Task: estimate the r2SCAN meta-GGA result for SrAg3F6 in Cmmm.
Answer: ΔHf -2.1 eV atom⁻¹

Task: estimate the r2SCAN+rVV10 result for KCaTbBr6 in P-31c.
Answer: ΔHf -2.2 eV atom⁻¹

Task: estimate the r2SCAN meta-GGA result for AgCd2(BO3)2 in P-1.
Answer: ΔHf -1.7 eV atom⁻¹

Q: What does r2SCAN+rVV10 give for SrMgSn2Se4 in P2/m?
A: The ΔHf is -1.1 eV atom⁻¹.

Q: What does r2SCAN meta-GGA give for Ca3Pd4Si4 in I-43m?
A: The ΔHf is -0.7 eV atom⁻¹.

Task: estimate the r2SCAN meta-GGA result for Ca3Rh4Sn13 in Pm-3n.
Answer: ΔHf -0.5 eV atom⁻¹

Q: What does r2SCAN meta-GGA give for InGa6Sn2 in C2/m?
A: The ΔHf is 0.1 eV atom⁻¹.

Task: estimate the r2SCAN meta-GGA result for BaSc2S4 in Pnma.
Answer: ΔHf -2.3 eV atom⁻¹

Task: estimate the r2SCAN meta-GGA result for Zr3Pd4Zn4 in Immm.
Answer: ΔHf -0.5 eV atom⁻¹

Task: estimate the r2SCAN meta-GGA result for BaAg2SnS4 in I222.
Answer: ΔHf -0.9 eV atom⁻¹

Q: What does r2SCAN meta-GGA give for NbAuIn2 in P4/mmm?
A: The ΔHf is -0.1 eV atom⁻¹.

Task: estimate the r2SCAN meta-GGA result for Zr3Ir2PdZnGa2 in Amm2.
Answer: ΔHf -0.9 eV atom⁻¹